Crystal; Case; Theory; Result
HfO2 in the orthorhombic Pbcn structure with 3.12% Mg and 3.12% Mo substitution on the cation sublattice; stress-free, one quasi-random Hf30MgMoO64 cell; r²SCAN+rVV10; "effective coordination number of Mg 5.9; mean bond length of Mg 2.105 Å; effective coordination number of Hf 5.8; mean bond length of Hf 2.077 Å; effective coordination number of Mo 5.5; mean bond length of Mo 1.903 Å"
Hf0.75Zr0.25O2 in the tetragonal P42/nmc structure with Mg replacing 3.12% of the cations, charge-balanced by vacancies on 1.56% of the O sites; stress-free, one quasi-random Hf23Zr8MgO63 cell; r²SCAN+rVV10; "effective coordination number of Mg 4.9; mean bond length of Mg 2.088 Å; effective coordination number of Hf 6.6; mean bond length of Hf 2.135 Å; effective coordination number of Zr 6.7; mean bond length of Zr 2.158 Å"